Calculated properties

[r²SCAN+D3(BJ)] Ga3Al3Sb3Bi2As (Cm) (remark: doubtful: it includes the strain energy of another functional's geometry): energy of mixing from GaAlSbBi and GaAlSbAs in the R3m structure = -2.327 meV/atom